Simulation summary

triclinic Be16Ge8Si8P31N (P1, no. 1)
functional: r2SCANh
formation enthalpy: -0.40 eV atom⁻¹